DFT results

Compound; Space group; Case; Theory; Result
TiAu4; I4/m, No. 87; -3% uniaxial strain along [110]; HSE06 hybrid DFT; "density of states within about 0.2 eV of the Fermi level 0.408 states/eV per atom; energy relative to the unstrained cell 3.874 meV/atom; uniaxial stress, positive in tension -2.761 GPa"
ZnTiPt6; P4/mmm; -; DFT (PBEsol); density of states within about 0.2 eV of the Fermi level 0.651 states/eV per atom
LaAgSbF; P4/nmm, No. 129; -3% uniaxial strain along [001], other dimensions held; MS-B86bl; density of states within about 0.2 eV of the Fermi level 0.031 states/eV per atom
Mg2Pd5P2; P4/mmm, No. 123; -; r2SCAN meta-GGA; density of states within about 0.2 eV of the Fermi level 0.212 states/eV per atom
FeAg2CuO4; P2/m, No. 10; -; r2SCAN meta-GGA; "density of states within about 0.2 eV of the Fermi level 0.190 states/eV per atom; spin polarisation near the Fermi level -21.61 %; largest spin moment on one atom 1.740 μB"
trinickel diselenide (Ni3Se2); Cmcm, No. 63; -; r2SCAN meta-GGA; density of states within about 0.2 eV of the Fermi level 0.775 states/eV per atom
PbNbS3; Pm-3m, No. 221; -; r2SCAN+SOC; density of states within about 0.2 eV of the Fermi level 0.501 states/eV per atom
HfPtSe2Te2; C2/m, No. 12; -; r2SCAN+rVV10; density of states within about 0.2 eV of the Fermi level 0.203 states/eV per atom
CsCl-type PdIn; -; +3.6% biaxial strain in the (110) plane, other dimensions held; DFT (PBEsol); "density of states within about 0.2 eV of the Fermi level 0.394 states/eV per atom; mean Fermi velocity 9.103 10⁵ m/s; energy relative to the unstrained cell 34.50 meV/atom; mean in-plane stress, positive in tension 8.514 GPa"
Ta3Rh3Cu4; P3m1, No. 156; -; DFT-LDA; density of states within about 0.2 eV of the Fermi level 1.023 states/eV per atom
Cd2Pb; Fm-3m, No. 225; on the lattice of Mg2Pb; r2SCAN+D3(BJ); "density of states within about 0.2 eV of the Fermi level 0.255 states/eV per atom; mean Fermi velocity 10.75 10⁵ m/s"
Hf3Te2; I4/mmm; +0.75% uniaxial strain along [100]; DFT-LDA; density of states within about 0.2 eV of the Fermi level 0.486 states/eV per atom
TiVGe; I4/mmm, No. 139; -; SCAN; density of states within about 0.2 eV of the Fermi level 0.521 states/eV per atom
MgCrRh2; P4/mmm, No. 123; -; DFT (PBEsol); "density of states within about 0.2 eV of the Fermi level 0.864 states/eV per atom; mean Fermi velocity 2.195 10⁵ m/s; spin polarisation near the Fermi level 74.22 %; shear modulus (Hill average) 64.04 GPa; Young's modulus (Hill average) 169.7 GPa; elastic constant C11 242.1 GPa"
Ir4B; R-3m, No. 166; -; HSE06 hybrid DFT; density of states within about 0.2 eV of the Fermi level 0.579 states/eV per atom
InAl2; P-3m1, No. 164; -1% biaxial strain in the (0001) plane; WC; "density of states within about 0.2 eV of the Fermi level 0.418 states/eV per atom; mean Fermi velocity 12.90 10⁵ m/s; energy relative to the unstrained cell 1.092 meV/atom; mean in-plane stress, positive in tension -1.358 GPa"
CrSn2; P6222; -; DFT (PBEsol); "density of states within about 0.2 eV of the Fermi level 0.745 states/eV per atom; spin polarisation near the Fermi level 13.49 %; largest spin moment on one atom 2.494 μB"
Rb2CuPo2; Ibam, No. 72; +1% biaxial strain in the (001) plane; DFT-LDA; density of states within about 0.2 eV of the Fermi level 0.910 states/eV per atom
TaCo3Al2; P4/mmm, No. 123; -; r2SCAN meta-GGA; "density of states within about 0.2 eV of the Fermi level 0.444 states/eV per atom; shear modulus (Hill average) 121.9 GPa; Young's modulus (Hill average) 307.3 GPa; elastic constant C11 357.2 GPa; elastic constant C12 145.3 GPa; elastic constant C13 138.8 GPa"
ScHfCoNi; F-43m, No. 216; +1.12% shear strain between [001] and [110]; DFT (PBEsol); "density of states within about 0.2 eV of the Fermi level 0.848 states/eV per atom; mean Fermi velocity 4.120 10⁵ m/s; energy relative to the unstrained cell 0.325 meV/atom; shear stress 0.623 GPa"
MnAg2; C2/m, No. 12; -; BLYP; "density of states within about 0.2 eV of the Fermi level 0.599 states/eV per atom; largest spin moment on one atom 3.879 μB"
Hf2PdZn; Fm-3m, No. 225; -; DFT-LDA; "density of states within about 0.2 eV of the Fermi level 1.244 states/eV per atom; mean Fermi velocity 3.094 10⁵ m/s"
Ag5Al4; Immm, No. 71; +1.2% biaxial strain in the (010) plane; LAK; density of states within about 0.2 eV of the Fermi level 0.334 states/eV per atom
Nb2MoCrN4; P-6m2; -; DFT-LDA; density of states within about 0.2 eV of the Fermi level 0.445 states/eV per atom